compound	case	functional	remark	result
thermal atomic layer deposition of Mo5Si3 from MoF6 followed by SiH3N(CH3)2 on the Si-terminated Mo5Si3(110) surface	doses: 10 Pa for 2 s then 100 Pa for 10 s, with 5 s purges	a mean-field microkinetic model on r²SCAN+rVV10//rev-vdW-DF2 (worse than guessing on published processes)	this model missed its lab check; some by-products' volatility is assumed; saturation is unsure, as dense layers rebuild the surface; no growth of Mo5Si3; that may be false, as this functional puts deposition too far uphill	net per-cycle Mo growth at 100 °C 0.00 atoms/nm²; net per-cycle Si growth at 100 °C 0.00 atoms/nm²
thermal ALD of MoSi2 with MoO2Cl2 precursor followed by Si3H8 co-reactant on MoSi2(10-11) (hexagonal phase, Si termination)	doses: 10 Pa for 2 s then 100 Pa for 10 s, with 5 s purges	a mean-field microkinetic model on optB88-vdW//rev-vdW-DF2 (worse than guessing on published processes)	this model missed its lab check; some by-products' volatility is assumed; saturation is unsure, as dense layers rebuild the surface; no growth of MoSi2, with solid SiO2 favoured; that may be false, as this functional puts deposition too far uphill	net per-cycle Mo growth at 100 °C 0.00 atoms/nm²; net per-cycle Si growth at 100 °C 0.00 atoms/nm²; net per-cycle Mo growth at 200 °C 0.00 atoms/nm²; net per-cycle Si growth at 200 °C 0.00 atoms/nm²; net per-cycle Mo growth at 300 °C 0.00 atoms/nm²; net per-cycle Si growth at 300 °C 0.00 atoms/nm²
thermal ALD of Mo on Mo(110) using MoCp2Cl2 followed by N2H4	doses: 10 Pa for 2 s then 100 Pa for 10 s, with 5 s purges	a mean-field microkinetic model on optB88-vdW//rev-vdW-DF2 (worse than guessing on published processes)	this model missed its lab check; the precursor already loosens a ligand as it lands; the model has no sink for the precursor's carbon, so any that stays limits growth; saturation is unsure, as dense layers rebuild the surface; no growth of Mo, with solid C favoured; that may be false, as this functional puts deposition too far uphill	net per-cycle Mo growth at 100 °C 0.00 atoms/nm²; net per-cycle Mo growth at 200 °C 0.00 atoms/nm²; net per-cycle Mo growth at 300 °C 0.010 atoms/nm²
MoCl4/H2/NH3 thermal ALD of Mo2N on Mo/N-terminated β-Mo2N(001)	doses: 10 Pa for 2 s then 100 Pa for 10 s then 100 Pa for 10 s, with 5 s purges	a mean-field microkinetic model on optB88-vdW//rev-vdW-DF2 (worse than guessing on published processes)	this model missed its lab check; the model lacks some of a nitride's states, so a lack of growth may be false; saturation is unsure, as dense layers rebuild the surface; no growth of Mo2N; that may be false, as this functional puts deposition too far uphill	net per-cycle Mo growth at 100 °C 0.00 atoms/nm²; net per-cycle N growth at 100 °C 0.00 atoms/nm²; net per-cycle Mo growth at 200 °C 0.00 atoms/nm²; net per-cycle N growth at 200 °C 0.00 atoms/nm²; net per-cycle Mo growth at 300 °C 0.026 atoms/nm²; net per-cycle N growth at 300 °C 0.026 atoms/nm²